Calculated properties

α-In2Se3-type monolayer of Al2Se2Te (Se-Al-Te-Al-Se from the bottom), fixed-cell uniform switching, beginning with the fourfold-coordinated metal underneath and the sixfold-coordinated one on top, s the path length in the coordinates of every atom | r2SCAN+rVV10 (remark: not checked against measurements) | V(top vacuum) − V(bottom vacuum) at s = 0.3 Å -1.70 V | V(top vacuum) − V(bottom vacuum) at s = 0.61 Å -1.62 V | V(top vacuum) − V(bottom vacuum) at s = 0.93 Å -1.46 V | V(top vacuum) − V(bottom vacuum) at s = 1.25 Å -1.27 V | V(top vacuum) − V(bottom vacuum) at s = 1.51 Å -1.06 V | V(top vacuum) − V(bottom vacuum) at s = 1.91 Å -0.64 V